formula  symmetry  case  theory  remark  change in the rigid work of separation per H atom (from the pure crystal's) [eV]  peak traction (in rigid separation) [GPa]  relative change in the peak traction (from the pure crystal's) [%]
cubic aluminium  Fm-3m  (111) cleavage through a layer of interstitial H, H areal density 14.52 nm⁻², i.e. 1 per 2D primitive cell, uncharged cell, interlayer spacing 2.30 Å at the cut  r²SCAN  not checked against measurements; the guests by themselves already part the crystal  0.02  15.9  16.6